First-principles data

According to r2SCAN meta-GGA, tetragonal Ga8 Pd4 Y1 (I4/mmm, tetragonal) has a colour CIELAB (L*) of 82, a colour CIELAB (a*) of 0.00, a colour CIELAB (b*) of 4 and a colour CIELAB (C*) of 4.
According to r2SCAN meta-GGA, Nb2V4W3 (P-3m1) has a colour CIELAB (L*) of 80, a colour CIELAB (a*) of 1, a colour CIELAB (b*) of 1 and a colour CIELAB (C*) of 2.
At the r2SCAN meta-GGA level, cubic Ag4 Au1 Sr1 (F-43m, cubic) shows a colour CIELAB (L*) of 84, a colour CIELAB (a*) of 1, a colour CIELAB (b*) of 6 and a colour CIELAB (C*) of 6.
At the r2SCAN meta-GGA level, Hf3Pd4 (R-3) shows a colour CIELAB (L*) of 72, a colour CIELAB (a*) of 4, a colour CIELAB (b*) of 7 and a colour CIELAB (C*) of 8.